First-principles data

When single Cs atom on freestanding 1H-MoTe2 monolayer with one Te vacancy in the top Te layer is calculated with rev-vdW-DF2 on r2SCAN+rVV10 geometries (remark: not checked against measurements), the permeation barrier through the sheet from the upper side, relative to the adsorption site where the atom lands is 4.78 eV and the permeation barrier through the sheet from the lower side, relative to the adsorption site where the atom lands is 4.14 eV.